Simulation summary

r²SCAN + harmonic transition-state theory predicts that interstitial iodine (I_i) diffusion in orthorhombic RhSi (Pnma) (in its stable configuration I displaces Si and occupies its site, along [010], where diffusion is fastest) (remark: not checked against measurements; the lowest interstitial has a host atom off its site, which may take a high barrier to reach; the small cell strains the interstitial, raising its energy; the small cell strains the saddle, raising its energy; one saddle of the network is mostly a move of host atoms, with an assumed prefactor; a lower path may have been missed; most of the impurity would be trapped at vacancies, so a measured diffusivity would be lower) has a log10 diffusivity (m²/s, T = 100 °C) of -46.1, a log10 diffusivity (m²/s, T = 400 °C) of -28.8, a log10 diffusivity (m²/s, T = 800 °C) of -20.7, an effective activation energy of diffusivity, −kB d(ln D)/d(1/T), at 400 °C of 2.88 eV and a log₁₀ of the diffusivity prefactor in m²/s at 400 °C of -7.2.